Computed values

* zinc-blende InP, +0.75% [001] uniaxial strain: DFT (PBEsol) crystallographic density D<sub>x</sub> 4.755 g/cm3, average nearest-neighbour interatomic distance 2.548 Å, shortest bond length from In to its first coordination sphere 2.548 Å, maximum distance from In to its first-shell neighbors 2.548 Å, average transverse strain -0.264 % [experiment: unstrained InP (F-43m): density = 4.787 g/cm³ (300 K)]